Simulation summary

DFT-r2SCAN run on BaLa2CdO5 (I4/mcm) finished: computed band gap E_g = 3.29 eV
DFT-r2SCAN run on Cs8F21SbZr4 (P1, no. 1) finished: computed band gap E_g = 1.77 eV
r²SCAN+rVV10 run on Bi2SiTe4 (R-3m) finished: computed band gap E_g = 0.67 eV
DFT-r2SCAN run on HK2NbO4 (Pc, no. 7) finished: computed band gap E_g = 2.97 eV
DFT-r2SCAN run on Al3Ir (P6_3/mmc, no. 194) finished: computed band gap E_g = 0.00 eV
DFT-HSE06 run on F3HgSb (R3m, no. 160) finished: computed band gap E_g = 3.40 eV
DFT-HSE06 run on AsBrSe (P2_1/m, no. 11) finished: computed band gap E_g = 1.62 eV
DFT-HSE06 run on AlWO3F3 (R3) finished: computed band gap E_g = 5.53 eV